Interstitial H next to interstitial H in BN (space group F-43m) (charge +1, spin 1/2, about C3v symmetry, nucleus: B with 2 H at 1.31 to 1.42 Å and 3 N at 1.50 to 1.51 Å, 1.31 Å from the atom with the most spin) was studied in r2SCAN on HSE06 geometries (remark: this charge is never the stable one; in a test radical the isotropic part was over 25% off the all-electron value), where its isotropic ¹¹B hyperfine coupling a equals 66.1 MHz and its axial ¹¹B hyperfine coupling b (A∥ = a + 2b) equals 27.1 MHz. Within HSE06 hybrid DFT, a pair made of boron replacing carbon and boron replacing silicon in 3C-carborundum (space group F-43m) (3C polytype, charge +1, spin 1/2, about Cs symmetry, nucleus: B with 3 C at 1.64 Å, part of the defect, 2.51 Å from the atom with the most spin) (remark: probably depends on the cell's size; in a test radical the isotropic part was over 25% off the all-electron value) is found to have an isotropic ¹¹B hyperfine coupling a of -2.12 MHz and an axial ¹¹B hyperfine coupling b (A∥ = a + 2b) of -0.50 MHz. B on Ga's site next to Mg on Ga's site in wurtzite GaN (space group P63mc) (charge 0, spin 1/2, about C1 symmetry, nucleus: B with 3 N at 1.48 to 1.55 Å, part of the defect, 2.79 Å from the atom with the most spin) was studied in PBEsol on HSE06 geometries, where its isotropic ¹¹B hyperfine coupling a equals 0.40 MHz, its axial ¹¹B hyperfine coupling b (A∥ = a + 2b) equals 0.46 MHz, its quadrupole coupling eQVzz/h of ¹¹B equals 3.34 MHz and its net spin on the atom (in its Voronoi cell) equals 0.000 electrons. Within DD-PBE0 on HSE06 geometries, a pair made of boron replacing gallium and a gallium vacancy defect in zincblende gallium monoarsenide (space group F-43m) (charge 0, spin 3/2, about Cs symmetry, nucleus: B with 4 As at 2.13 to 2.16 Å, part of the defect, 2.13 Å from the atom with the most spin) (remark: the ground state is unsure) is found to have an isotropic ¹¹B hyperfine coupling a of -1.32 MHz, an axial ¹¹B hyperfine coupling b (A∥ = a + 2b) of 0.51 MHz, a quadrupole coupling eQVzz/h of ¹¹B of -0.19 MHz and a net spin on the atom (in its Voronoi cell) of 0.018 electrons. A pair made of boron replacing magnesium and a hydrogen interstitial defect in magnesium monoxide (space group Fm-3m) (charge +1, spin 1/2, about Cs symmetry, nucleus: B with 3 O at 1.47 to 1.51 Å, 1 H at 1.56 Å and 3 Mg at 2.49 to 2.52 Å, part of the defect and with the most spin) was studied in DD-PBE0 on HSE06 geometries (remark: this charge is never the stable one), where its isotropic ¹¹B hyperfine coupling a equals 347 MHz, its axial ¹¹B hyperfine coupling b (A∥ = a + 2b) equals 32.7 MHz, its quadrupole coupling eQVzz/h of ¹¹B equals -0.68 MHz and its net spin on the atom (in its Voronoi cell) equals 0.338 electrons.